{"formula": "amorphous Ge29Sb14Se57", "xc": "r2SCAN+rVV10", "remark": "a learned potential made the glass; its conductivities tend to be high", "Cahill-Pohl minimum thermal conductivity at 300 K [W/m-K]": 0.31, "Cahill-Pohl minimum thermal conductivity at high temperature [W/m-K]": 0.31, "longitudinal elastic wave speed [km/s]": 2.50, "shear sound velocity [km/s]": 1.39}
{"formula": "amorphous Si36Al35Ti22P7 oxide", "xc": "r2SCAN+rVV10", "remark": "a learned potential made the glass", "Cahill-Pohl minimum thermal conductivity at 300 K [W/m-K]": 1.1, "Cahill-Pohl minimum thermal conductivity at high temperature [W/m-K]": 1.3, "longitudinal elastic wave speed [km/s]": 5.90, "shear sound velocity [km/s]": 3.48}
{"formula": "a-Zn₀.₅In₀.₂₉Ga₀.₂₁O₁.₂₅", "xc": "r2SCAN+rVV10", "remark": "a learned potential made the glass", "Cahill-Pohl minimum thermal conductivity at 300 K [W/m-K]": 0.92, "Cahill-Pohl minimum thermal conductivity at high temperature [W/m-K]": 1.0, "longitudinal elastic wave speed [km/s]": 4.99, "shear sound velocity [km/s]": 2.50}
{"formula": "a-Al₀.₃₉Zr₀.₃₉Ga₀.₁₇Ti₀.₀₅O₁.₇₂", "xc": "r2SCAN+rVV10", "remark": "a learned potential made the glass", "Cahill-Pohl minimum thermal conductivity at 300 K [W/m-K]": 1.2, "Cahill-Pohl minimum thermal conductivity at high temperature [W/m-K]": 1.4, "longitudinal elastic wave speed [km/s]": 6.37, "shear sound velocity [km/s]": 3.32}
{"formula": "a-As₂₅Ge₃₁Sb₁₃Te₃₁", "xc": "r2SCAN+rVV10", "remark": "a learned potential made the glass; its conductivities tend to be high", "Cahill-Pohl minimum thermal conductivity at 300 K [W/m-K]": 0.33, "Cahill-Pohl minimum thermal conductivity at high temperature [W/m-K]": 0.34, "longitudinal elastic wave speed [km/s]": 2.75, "shear sound velocity [km/s]": 1.53}
{"formula": "a-Zn₀.₅₇Sn₀.₄₃O₁.₄₃", "xc": "r2SCAN+rVV10", "remark": "a learned potential made the glass", "Cahill-Pohl minimum thermal conductivity at 300 K [W/m-K]": 0.98, "Cahill-Pohl minimum thermal conductivity at high temperature [W/m-K]": 1.1, "longitudinal elastic wave speed [km/s]": 5.26, "shear sound velocity [km/s]": 2.64}
{"formula": "a-Nb₀.₃₅Al₀.₀₇Te₀.₅₈O₂.₁₄", "xc": "r2SCAN+rVV10", "remark": "a learned potential made the glass", "Cahill-Pohl minimum thermal conductivity at 300 K [W/m-K]": 0.66, "Cahill-Pohl minimum thermal conductivity at high temperature [W/m-K]": 0.70, "longitudinal elastic wave speed [km/s]": 3.58, "shear sound velocity [km/s]": 2.07}
{"formula": "a-Zn₀.₄₂Sn₀.₃₁Zr₀.₂₂In₀.₀₅O₁.₅₅₅", "xc": "r2SCAN+rVV10", "remark": "a learned potential made the glass", "Cahill-Pohl minimum thermal conductivity at 300 K [W/m-K]": 1.0, "Cahill-Pohl minimum thermal conductivity at high temperature [W/m-K]": 1.1, "longitudinal elastic wave speed [km/s]": 5.46, "shear sound velocity [km/s]": 2.76}
{"formula": "a-Zn₀.₆₅In₀.₂₅Ga₀.₁O₁.₁₈", "xc": "r2SCAN+rVV10", "remark": "a learned potential made the glass", "Cahill-Pohl minimum thermal conductivity at 300 K [W/m-K]": 0.95, "Cahill-Pohl minimum thermal conductivity at high temperature [W/m-K]": 1.1, "longitudinal elastic wave speed [km/s]": 5.18, "shear sound velocity [km/s]": 2.56}
{"formula": "amorphous Ta52Ga26Zn22 oxide", "xc": "r2SCAN+rVV10", "remark": "a learned potential made the glass", "Cahill-Pohl minimum thermal conductivity at 300 K [W/m-K]": 0.84, "Cahill-Pohl minimum thermal conductivity at high temperature [W/m-K]": 0.92, "longitudinal elastic wave speed [km/s]": 4.43, "shear sound velocity [km/s]": 2.37}
{"formula": "a-Y₀.₆₆Zr₀.₁₈Si₀.₀₉Hf₀.₀₇O₁.₆₇", "xc": "r2SCAN+rVV10", "remark": "a learned potential made the glass", "Cahill-Pohl minimum thermal conductivity at 300 K [W/m-K]": 0.97, "Cahill-Pohl minimum thermal conductivity at high temperature [W/m-K]": 1.1, "longitudinal elastic wave speed [km/s]": 5.56, "shear sound velocity [km/s]": 2.88}
{"formula": "a-Si–C–H (46 at.% Si, 47 at.% C and 7 at.% H, mass density 2.418 g cm⁻³)", "xc": "r2SCAN+rVV10", "remark": "a learned potential made the glass; the glass is under strong stress", "Cahill-Pohl minimum thermal conductivity at 300 K [W/m-K]": 1.5, "Cahill-Pohl minimum thermal conductivity at high temperature [W/m-K]": 2.2, "longitudinal elastic wave speed [km/s]": 9.38, "shear sound velocity [km/s]": 6.07}
{"formula": "a-Ge₂₂Sb₂₂Se₅₆", "xc": "r2SCAN+rVV10", "remark": "a learned potential made the glass; its conductivities tend to be high", "Cahill-Pohl minimum thermal conductivity at 300 K [W/m-K]": 0.28, "Cahill-Pohl minimum thermal conductivity at high temperature [W/m-K]": 0.28, "longitudinal elastic wave speed [km/s]": 2.37, "shear sound velocity [km/s]": 1.27}
{"formula": "a-Ge₈S₈₃Se₉", "xc": "r2SCAN+rVV10", "remark": "a learned potential made the glass; its conductivities tend to be high", "Cahill-Pohl minimum thermal conductivity at 300 K [W/m-K]": 0.31, "Cahill-Pohl minimum thermal conductivity at high temperature [W/m-K]": 0.31, "longitudinal elastic wave speed [km/s]": 2.48, "shear sound velocity [km/s]": 1.30}
{"formula": "a-In₀.₇₆Zn₀.₁₈Hf₀.₀₆O₁.₄₄", "xc": "r2SCAN+rVV10", "remark": "a learned potential made the glass", "Cahill-Pohl minimum thermal conductivity at 300 K [W/m-K]": 0.90, "Cahill-Pohl minimum thermal conductivity at high temperature [W/m-K]": 1.0, "longitudinal elastic wave speed [km/s]": 5.04, "shear sound velocity [km/s]": 2.49}
{"formula": "a-Nb₀.₇₁Bi₀.₂₉O₂.₂₁", "xc": "r2SCAN+rVV10", "remark": "a learned potential made the glass", "Cahill-Pohl minimum thermal conductivity at 300 K [W/m-K]": 0.69, "Cahill-Pohl minimum thermal conductivity at high temperature [W/m-K]": 0.73, "longitudinal elastic wave speed [km/s]": 3.84, "shear sound velocity [km/s]": 2.12}
{"formula": "a-C–H (73 at.% C and 27 at.% H, mass density 2.521 g cm⁻³)", "xc": "r2SCAN+rVV10", "remark": "a learned potential made the glass; the glass is under strong stress", "Cahill-Pohl minimum thermal conductivity at 300 K [W/m-K]": 2.0, "Cahill-Pohl minimum thermal conductivity at high temperature [W/m-K]": 5.0, "longitudinal elastic wave speed [km/s]": 13.5, "shear sound velocity [km/s]": 7.95}
{"formula": "a-SiLaOxNy (Si:La = 67:33, O:N = 61:39)", "xc": "r2SCAN+rVV10", "remark": "a learned potential made the glass", "Cahill-Pohl minimum thermal conductivity at 300 K [W/m-K]": 1.0, "Cahill-Pohl minimum thermal conductivity at high temperature [W/m-K]": 1.2, "longitudinal elastic wave speed [km/s]": 5.89, "shear sound velocity [km/s]": 3.14}
{"formula": "a-Al₀.₇Mg₀.₃O₁.₃₅", "xc": "r2SCAN+rVV10", "remark": "a learned potential made the glass", "Cahill-Pohl minimum thermal conductivity at 300 K [W/m-K]": 1.4, "Cahill-Pohl minimum thermal conductivity at high temperature [W/m-K]": 1.8, "longitudinal elastic wave speed [km/s]": 7.84, "shear sound velocity [km/s]": 4.23}
{"formula": "a-Si₀.₅B₀.₄₅Al₀.₀₅O₁.₇₅", "xc": "r2SCAN+rVV10", "remark": "a learned potential made the glass; the cells have voids", "Cahill-Pohl minimum thermal conductivity at 300 K [W/m-K]": 0.98, "Cahill-Pohl minimum thermal conductivity at high temperature [W/m-K]": 1.1, "longitudinal elastic wave speed [km/s]": 5.20, "shear sound velocity [km/s]": 3.07}
{"formula": "a-Sn₀.₅₆Hf₀.₂₃Al₀.₂₁O₁.₈₉₅", "xc": "r2SCAN+rVV10", "remark": "a learned potential made the glass", "Cahill-Pohl minimum thermal conductivity at 300 K [W/m-K]": 0.99, "Cahill-Pohl minimum thermal conductivity at high temperature [W/m-K]": 1.1, "longitudinal elastic wave speed [km/s]": 5.19, "shear sound velocity [km/s]": 2.77}
{"formula": "a-In₀.₆₉Zn₀.₃₁O₁.₃₄", "xc": "r2SCAN+rVV10", "remark": "a learned potential made the glass", "Cahill-Pohl minimum thermal conductivity at 300 K [W/m-K]": 0.90, "Cahill-Pohl minimum thermal conductivity at high temperature [W/m-K]": 1.0, "longitudinal elastic wave speed [km/s]": 4.97, "shear sound velocity [km/s]": 2.47}
{"formula": "amorphous Bi65Ta22W13 oxide", "xc": "r2SCAN+rVV10", "remark": "a learned potential made the glass", "Cahill-Pohl minimum thermal conductivity at 300 K [W/m-K]": 0.52, "Cahill-Pohl minimum thermal conductivity at high temperature [W/m-K]": 0.53, "longitudinal elastic wave speed [km/s]": 2.94, "shear sound velocity [km/s]": 1.55}
{"formula": "amorphous Hf76Mg19La5 oxide", "xc": "r2SCAN+rVV10", "remark": "a learned potential made the glass", "Cahill-Pohl minimum thermal conductivity at 300 K [W/m-K]": 0.92, "Cahill-Pohl minimum thermal conductivity at high temperature [W/m-K]": 1.0, "longitudinal elastic wave speed [km/s]": 4.74, "shear sound velocity [km/s]": 2.51}
{"formula": "a-Ge₀.₅Te₀.₃In₀.₂", "xc": "r2SCAN+rVV10", "remark": "a learned potential made the glass; its conductivities tend to be high", "Cahill-Pohl minimum thermal conductivity at 300 K [W/m-K]": 0.40, "Cahill-Pohl minimum thermal conductivity at high temperature [W/m-K]": 0.42, "longitudinal elastic wave speed [km/s]": 3.27, "shear sound velocity [km/s]": 1.84}
{"formula": "a-SiCaOxNy (Si:Ca = 51:49, O:N = 61:39)", "xc": "r2SCAN+rVV10", "remark": "a learned potential made the glass", "Cahill-Pohl minimum thermal conductivity at 300 K [W/m-K]": 1.2, "Cahill-Pohl minimum thermal conductivity at high temperature [W/m-K]": 1.4, "longitudinal elastic wave speed [km/s]": 6.80, "shear sound velocity [km/s]": 3.76}
{"formula": "a-Ti₀.₆₂Bi₀.₁₇Te₀.₂₁O₁.₉₁₅", "xc": "r2SCAN+rVV10", "remark": "a learned potential made the glass", "Cahill-Pohl minimum thermal conductivity at 300 K [W/m-K]": 0.82, "Cahill-Pohl minimum thermal conductivity at high temperature [W/m-K]": 0.89, "longitudinal elastic wave speed [km/s]": 4.31, "shear sound velocity [km/s]": 2.33}
{"formula": "a-Hf₀.₆₇Si₀.₁₄Ba₀.₁₃Al₀.₀₆O₁.₈₄", "xc": "r2SCAN+rVV10", "remark": "a learned potential made the glass", "Cahill-Pohl minimum thermal conductivity at 300 K [W/m-K]": 0.83, "Cahill-Pohl minimum thermal conductivity at high temperature [W/m-K]": 0.90, "longitudinal elastic wave speed [km/s]": 4.53, "shear sound velocity [km/s]": 2.37}
{"formula": "a-Si–C–H (6 at.% Si, 78 at.% C and 16 at.% H, mass density 2.163 g cm⁻³)", "xc": "r2SCAN+rVV10", "remark": "a learned potential made the glass", "Cahill-Pohl minimum thermal conductivity at 300 K [W/m-K]": 1.8, "Cahill-Pohl minimum thermal conductivity at high temperature [W/m-K]": 3.1, "longitudinal elastic wave speed [km/s]": 10.7, "shear sound velocity [km/s]": 6.30}
{"formula": "amorphous Si94B6 oxide", "xc": "r2SCAN+rVV10", "remark": "a learned potential made the glass", "Cahill-Pohl minimum thermal conductivity at 300 K [W/m-K]": 1.0, "Cahill-Pohl minimum thermal conductivity at high temperature [W/m-K]": 1.2, "longitudinal elastic wave speed [km/s]": 5.78, "shear sound velocity [km/s]": 3.41}
{"formula": "amorphous Si79Ti16Mg5 oxide", "xc": "r2SCAN+rVV10", "remark": "a learned potential made the glass", "Cahill-Pohl minimum thermal conductivity at 300 K [W/m-K]": 0.98, "Cahill-Pohl minimum thermal conductivity at high temperature [W/m-K]": 1.1, "longitudinal elastic wave speed [km/s]": 5.55, "shear sound velocity [km/s]": 3.29}
{"formula": "a-SiSrOxNy (Si:Sr = 94:6, O:N = 33:67)", "xc": "r2SCAN+rVV10", "remark": "a learned potential made the glass", "Cahill-Pohl minimum thermal conductivity at 300 K [W/m-K]": 1.4, "Cahill-Pohl minimum thermal conductivity at high temperature [W/m-K]": 1.9, "longitudinal elastic wave speed [km/s]": 8.21, "shear sound velocity [km/s]": 4.76}